r²SCAN+rVV10 predicts that Mg adatom at a close-packed Au(100) step has a ΔE(terrace → step foot) of -0.268 eV.